reaction Zr(CH3O)(MeCp)* → Zr(CH3O)* + (MeCp)* on Al-terminated D023-ZrAl3(110)
functional: rev-vdW-DF2
remark: DFT didn't follow the whole path; the saddle is mainly another motion than the bond's breaking
Zr-C distance in the transition state (breaking bond): 3.66 Å
magnitude of the transition state's imaginary frequency (rigid slab): 39 cm-1
net Bader charge on the adsorbate in the transition state: 0.02 e
zero-point correction to the forward barrier: -0.07 eV